DFT (r2SCAN) gives NpBr3 (space group P63/m) (+2.4% biaxial strain in the (0001) plane) a total magnetic moment per atom of 1.00 μ_B/atom.
HISS predicts that Ta3Nb2Fe intermetallic (space group Cmmm) (ferromagnetic) has a total magnetic moment per atom of 0.16 μ_B/atom.